First-principles data

| formula | symmetry | functional | remark | magnetization M [μ_B/atom] |
|---|---|---|---|---|
| Tl₅Te₂Cl | I4/mcm, tetragonal | r²SCAN+rVV10 | - | 0.00 |
| BPO₄ | Cc, monoclinic | r²SCAN | - | 0.00 |
| Lu4C3 | Pm-3m | r²SCAN | - | 0.00 |
| SrNi₅Ge₂P | Cmcm, orthorhombic | r²SCAN | - | 0.00 |
| BaZrO3 | Imma | r²SCAN+rVV10 | - | 0.00 |
| Fe₃VO₆ | P1̄, triclinic | r²SCAN+U | - | 0.00 |
| LiCrF5 | P21/c | r²SCAN+U | the magnetic order is undecided | 0.29 |
| SrPdH₃ | Pm3̄m, cubic | r²SCAN | - | 0.00 |
| K₂CoH₅ | Fmm2, orthorhombic | r²SCAN | - | 0.00 |
| Na₂C₂ | P2₁/c, monoclinic | r²SCAN | - | 0.00 |
| Mg3Ni5Ga2H3 | Amm2 | r²SCAN | - | 0.00 |
| NdSbTe | P4/nmm | GGA-PBEsol | 4f moments left out | 0.00 |
| YCoGe | Pnma, orthorhombic | r²SCAN | - | 0.00 |
| NaLiPtBi | F4̄3m, cubic | r²SCAN | - | 0.00 |
| NaCaNi₄As₄ | P4/nmm, tetragonal | r²SCAN+rVV10 | - | 0.00 |
| Y3RhTe4 | I-42d | r²SCAN+rVV10 | - | 0.00 |
| ScRh2B2 | Fddd | r²SCAN | - | 0.00 |
| LiFe(TeO₃)₂ | P3, trigonal | r²SCAN+U | - | 0.00 |
| MoO3 | P63 | r²SCAN | - | 0.00 |
| PdS | P4/mmm | r²SCAN+rVV10 | - | 0.00 |
| Ba₃(BO₃)P | P6₃/mmc, hexagonal | r²SCAN+rVV10 | - | 0.00 |
| MnNbS₃ | R32, rhombohedral | r²SCAN+rVV10 | - | 0.00 |
| Pt₅AlP | P4/mmm, tetragonal | r²SCAN | - | 0.00 |
| CaH(BH4) | P3m1 | r²SCAN | - | 0.00 |